{"compound": "Y2Pt6P", "space_group": "#166", "system": "(0001) surface, 5.7 Å slab", "method": "r2SCAN+SOC", "work function [eV]": 4.94}